Task: estimate the r²SCAN+rVV10 result for one Sr atom on suspended single-layer 1H-WS2 containing one W vacancy (adatom at its adsorption site, supercell with 80 sheet atoms).
Answer: HOMO energy referenced to vacuum at the atom-bearing face -4.26 eV and bottom empty electronic level, measured from the vacuum level on the side where the atom sits -3.88 eV

Q: What does r²SCAN+rVV10 give for one Sb atom on free-standing monolayer 1H-MoSe2 with two Se vacancies, one in each face and as close as they can be (where it lands, in a periodic sheet of 79 atoms)?
A: The HOMO energy referenced to vacuum at the atom-bearing face is -5.42 eV and the bottom empty electronic level, measured from the vacuum level on the side where the atom sits is -5.12 eV.

Task: estimate the r²SCAN+rVV10 result for one Y atom on free-standing monolayer 1H-WS2 with two neighbouring S vacancies in the upper face (where it lands from above, in a periodic sheet of 79 atoms).
Answer: HOMO energy referenced to vacuum at the atom-bearing face -4.84 eV and bottom empty electronic level, measured from the vacuum level on the side where the atom sits -4.19 eV

Task: estimate the r²SCAN+rVV10 result for one Rh adatom on free-standing monolayer 1H-MoS2 carrying a columnar O double substitution of S (adatom at its adsorption site, supercell with 81 sheet atoms).
Answer: HOMO energy referenced to vacuum at the atom-bearing face -5.24 eV and bottom empty electronic level, measured from the vacuum level on the side where the atom sits -4.59 eV

Q: What does r²SCAN+rVV10 give for a single Ru atom on free-standing 1L 1H-MoS2 with one S vacancy in the upper face at ε = +2% (biaxial tension) (adsorbed state reached from the upper face, periodic substrate layer of 80 atoms)?
A: The HOMO energy referenced to vacuum at the atom-bearing face is -5.45 eV and the bottom empty electronic level, measured from the vacuum level on the side where the atom sits is -4.59 eV.

Task: estimate the HSE06+rVV10 on r²SCAN+rVV10 geometries result for one copper atom on an unsupported 1H-phase MoTe2 monolayer with one tellurium vacancy on the upper side (adsorbed state reached from the upper face, periodic substrate layer of 62 atoms).
Answer: HOMO energy referenced to vacuum at the atom-bearing face -5.12 eV and bottom empty electronic level, measured from the vacuum level on the side where the atom sits -4.16 eV

Q: What does HSE06+rVV10 on r²SCAN+rVV10 geometries give for single Ta adatom on a free-standing pristine 1T-ZrS2 monolayer (adatom at its adsorption site, supercell with 48 sheet atoms)?
A: The HOMO energy referenced to vacuum at the atom-bearing face is -5.57 eV and the bottom empty electronic level, measured from the vacuum level on the side where the atom sits is -4.88 eV.

Task: estimate the r²SCAN+rVV10 result for single Co atom on free-standing monolayer 1H-MoTe2 with one Te of the top layer substituted by O (adsorbed state reached from the upper face, periodic substrate layer of 63 atoms).
Answer: HOMO energy referenced to vacuum at the atom-bearing face -5.04 eV and bottom empty electronic level, measured from the vacuum level on the side where the atom sits -4.14 eV

Task: estimate the r²SCAN+rVV10 result for free-standing monolayer 1T-SnS2 with one S vacancy in the upper face (simulation cell: periodic layer of 47 atoms).
Answer: highest filled level relative to the vacuum (upper face) -6.21 eV and lowest empty level relative to the vacuum (upper face) -5.10 eV

Q: What does HSE06+rVV10 on r²SCAN+rVV10 geometries give for one Cr atom on free-standing monolayer 1T-HfS2 with two S vacancies, one in each face and as close as they can be (where it lands, in a periodic sheet of 46 atoms)?
A: The HOMO energy referenced to vacuum at the atom-bearing face is -4.88 eV and the bottom empty electronic level, measured from the vacuum level on the side where the atom sits is -4.59 eV.

Q: What does r²SCAN+rVV10 give for isolated Cd atom on free-standing monolayer h-BN with a four-atom hole (one N and its 3 neighbours) passivated by one H on each of its 6 rim atoms (adatom at its adsorption site, supercell with 74 sheet atoms)?
A: The HOMO energy referenced to vacuum at the atom-bearing face is -5.92 eV and the bottom empty electronic level, measured from the vacuum level on the side where the atom sits is -1.56 eV.

Q: What does HSE06+rVV10 on r²SCAN+rVV10 geometries give for Cu adatom on freestanding 1H-MoS2 (monolayer) with a triple S-column vacancy around one ring (adatom at its adsorption site, supercell with 75 sheet atoms)?
A: The HOMO energy referenced to vacuum at the atom-bearing face is -5.89 eV and the bottom empty electronic level, measured from the vacuum level on the side where the atom sits is -5.10 eV.